Simulation summary

Calculations on Bi2Sb2Se3Te3 (Cm) (-3% uniaxial strain along [010]) with PBE+D3(BJ) yield an average volume per atom of 30 A^3/atom.
With AM05, we obtain for an ultrathin sheet of niobium tungsten sulfide NbWS₄ (under an in-plane biaxial strain of +3.6%) a vacuum work function of 6.0 eV.
With DFT-LDA, we obtain for intermetallic MgAg₂ (Immm) (-2.25% strain along [001], no Poisson relaxation) a DOS near E_F (about ±0.2 eV) of 0.285 states/eV per atom, a mean Fermi speed of 12.57 10⁵ m/s, a strain energy of 4.508 meV atom⁻¹ and a σ_uniaxial (tensile > 0) of -3.998 GPa.
Calculations on intermetallic ZrAuPb₂ (P4/nmm) with PET-MAD-S 1.6 (machine-learned potential) yield a G_Hill of 17.63 GPa, a VRH Young's modulus of 48.33 GPa, an elastic constant C11 of 86.66 GPa, an elastic constant C12 of 56.82 GPa, an elastic constant C13 of 46.86 GPa and an elastic constant C33 of 85.47 GPa.